| Formula | Case | Functional | Interatomic distance R(Rh-O) for the bond cleaved during the reaction [Å] | Rh-O Mayer bond order (bond broken by the reaction) | Interatomic distance R(Si-H) for the bond cleaved during the reaction [Å] | Si-H Mayer bond order (bond broken by the reaction) | Rh–H separation for the bond created by the reaction [Å] | Mayer bond order of the Rh–H bond formed in the reaction |
|---|---|---|---|---|---|---|---|---|
| the product complex of the gas-phase ligand exchange Rh(hfac)(CO)2 + SiH(CH3)3 → RhH(CO)2 + Si(CH3)3(OC(CF3)(CHC(CF3)(O))) | singlet; hfac: hexafluoroacetylacetonate | ωB97X-D3(BJ) | 2.16 | 0.20 | 3.67 | 0.00 | 1.61 | 0.79 |